DFT results

Compound	Space group	System	measured	Theory	Remark	Result
HfSnC$_{2}$O$_{8}$	I-4m2	external pressure of 1.5 GPa	-	PBE+U	-	calculated minimum direct energy gap 3.324 eV
InAlO3	R32	-0.75% biaxial strain in the (11-20) plane	-	PBE	-	E$_{strained}$ − E$_{unstrained}$ 1.327 meV atom⁻¹; average in-plane stress (σ$_{xx}$ + σ$_{yy}$)/2 (tensile > 0) -2.397 GPa
AuInSn$_{2}$	P4mm	ε$_{biax}$ = +1.5% in the (001) plane, all other strains zero	-	PBEsol	doubtful: the k-mesh, or the interpolation on it, may be too coarse	density of states N(E) averaged over approximately E$_{F}$ ± 0.2 eV 0.466 states/eV per atom; average Fermi velocity 7.971 10⁵ m/s
SnSiGe	Cm	ε$_{biax}$ = +1.6% in the (100) plane, all other strains zero	-	HSE06	-	calculated bandgap 0.37 eV
HfNbV$_{2}$O$_{8}$	P2	-	-	HSE03	-	maximum atom-resolved spin moment 1.471 μ_B
Pb$_{3}$SeTe$_{2}$	P-6m2	-	-	PET-OMat-S (machine-learned potential)	-	G$_{H}$ 13.90 GPa; Young's modulus E in the Hill approximation 37.36 GPa; elastic stiffness c11 50.50 GPa; elastic stiffness c12 32.70 GPa; elastic stiffness c13 31.91 GPa; elastic stiffness c33 66.82 GPa
Mg4SiGe	R-3m	-0.8% biaxial strain in the (0001) plane	-	PBE	without LO-TO splitting	ω$_{max}$(Γ) 282 1/cm
WO$_{3}$	P-42$_{1}$m	-1.2% equibiaxial strain in (001)	unstrained WO3 (monoclinic, P21/c): density 7.2 g/cm³	r2SCAN	-	unit-cell parameter a 7.500 angstrom; c-axis lattice parameter 3.955 angstrom; theoretical density 6.923 g/cm³; mean NN distance 1.797 angstrom; shortest bond length from O to its first coordination sphere 1.759 angstrom; distance from oxygen to the furthest atom in its first coordination sphere 1.960 angstrom